Computed values

When the reaction Hf(MeCp)2(NH2)* + H* → Hf(MeCp)(NH2)* + MeCpH* on Hf/N-terminated HfN(100) (MeCpH: 1-methylcyclopentadiene) is calculated with r2SCAN+rVV10//rev-vdW-DF2 (remark: this method puts whole depositions too far uphill), the ΔrE for separately adsorbed species is 0.08 eV.

When an ordered monolayer of the carboxylic acid C7H5F9O2 (R-COOH → RCOO* + ½ H2, R = 1H,1H,2H,2H-perfluorohexyl) on bare (110)-oriented RuAl surface (2.28 molecules per nm², 2 per cell) is calculated with rev-vdW-DF2 (remark: this kind of calculation missed its lab check; r2SCAN+rVV10's magnetism here may be an artefact; such changes were mostly too negative), the WF shift vs. uncoated substrate is -0.09 eV.